Simulation summary

With r2SCAN meta-GGA, we obtain for tetragonal Pb3Sn2SeTe4 (001) (space group I4/mmm, No. 139) (slab thickness = 15.8 Å) a valence band maximum below the vacuum level of 4.03 eV.
With vdW-DF3-opt2, we obtain for the (100) surface of Ge3Si2C (space group I-4m2) (3.7 Å film, hydrogen-capped) a valence band maximum below the vacuum level of 4.60 eV.
With r2SCAN meta-GGA, we obtain for monoclinic Cu2HgGeS3Se (010) (space group Cm, No. 8) (slab thickness = 3.9 Å) a valence band maximum below the vacuum level of 5.98 eV.
With r2SCAN meta-GGA, we obtain for cubic Rb3CrH6 (110) (space group Fm-3m, No. 225) (slab thickness = 6.2 Å) a valence band maximum below the vacuum level of 3.41 eV.
With optB86b-vdW, we obtain for tetragonal AgBGeO4 (100) (space group I-4, No. 82) (slab thickness = 4.9 Å) a valence band maximum below the vacuum level of 5.59 eV.
With MS0, we obtain for tetragonal AuO (110) (space group I4_1/a, No. 88) (slab thickness = 9.6 Å) a valence band maximum below the vacuum level of 6.26 eV.
With r2SCAN meta-GGA, we obtain for rhombohedral BeZn3S2Se2 (11-20) (space group R3m, No. 160) (slab thickness = 3.8 Å) a valence band maximum below the vacuum level of 6.37 eV.
Calculations on monoclinic Sc2S3 (010) (space group C2/c, No. 15) (slab thickness = 21.7 Å) with DFT (PBEsol) yield a valence band maximum below the vacuum level of 5.59 eV.
With HSE06 hybrid DFT, we obtain for tetragonal ZrPS (100) (space group P4/nmm, No. 129) (slab thickness = 7.1 Å) (remark: doubtful: this k-mesh is coarse for a metal) a valence band maximum below the vacuum level of 4.87 eV.
With DFT (PBEsol), we obtain for beta-SrHN (010) (slab thickness = 9.7 Å) a valence band maximum below the vacuum level of 2.84 eV.
Calculations on rhombohedral Ba2PrSbO6 (10-10) (space group R-3, No. 148) (slab thickness = 3.5 Å) with r2SCAN meta-GGA yield a valence band maximum below the vacuum level of 2.42 eV.
Calculations on trigonal RbTlS (11-20) (space group P3m1, No. 156) (slab thickness = 8.6 Å) with r²SCAN+D3(BJ)-ATM yield a valence band maximum below the vacuum level of 3.62 eV.
With SCAN+rVV10, we obtain for a (001) thin film of NiGaO3 (~9 Å slab cut parallel to {0001} of the hexagonal parent structure, with Sc occupying the outermost Ga sites) a valence band maximum below the vacuum level of 6.78 eV.
Calculations on a two-dimensional (2D) nanosheet of monoclinic ZrSnS3Se (space group Cm, No. 8) (2 ML) with r²SCAN-L (remark: doubtful) yield a valence band maximum below the vacuum level of 6.40 eV.
Calculations on the (100) surface of PtGeS (space group Pca21) (11.7 Å film) with DFT (PBEsol) yield a valence band maximum below the vacuum level of 4.96 eV.
With HSE06 hybrid DFT, we obtain for orthorhombic CaHOF (100) (space group Pmn2_1, No. 31) (slab thickness = 10.6 Å) a valence band maximum below the vacuum level of 6.95 eV.
Calculations on a two-dimensional (2D) nanosheet of monoclinic ordered MoSSe0.5Te0.5 (space group Pm, No. 6) (2 ML) with HSE06+D3(BJ) (remark: doubtful) yield a valence band maximum below the vacuum level of 4.81 eV.
Calculations on a (001) thin film of NaP (~10 Å thick, outermost Na replaced by K) with HSE06 hybrid DFT yield a valence band maximum below the vacuum level of 1.95 eV.
With HSE06 hybrid DFT, we obtain for a two-dimensional (2D) nanosheet of ordered MoTe1.5Se0.5 (remark: doubtful) a valence band maximum below the vacuum level of 5.15 eV.
With DFT (PBEsol), we obtain for the (001) surface of K2TeSe3 (space group P21/c) (12.5 Å film) a valence band maximum below the vacuum level of 5.30 eV.
Calculations on orthorhombic Cu2SiSe3 (100) (space group Imm2, No. 44) (slab thickness = 11.7 Å) with r²SCAN+D3(BJ)-ATM yield a valence band maximum below the vacuum level of 5.18 eV.
Calculations on trigonal Cd2ZnSe3 (10-10) (space group P31m, No. 157) (slab thickness = 6.3 Å) with HSE06 hybrid DFT yield a valence band maximum below the vacuum level of 6.52 eV.
Calculations on a two-dimensional (2D) nanosheet of rhombohedral Hf3S2SeTe3 (space group R3, No. 146) (1 ML) with r²SCAN+D3(BJ) yield a valence band maximum below the vacuum level of 4.89 eV.
Calculations on the (10-10) surface of NiAs-type MgSe (space group P63/mmc) (10.0 Å film) with HSE06 hybrid DFT yield a valence band maximum below the vacuum level of 6.64 eV.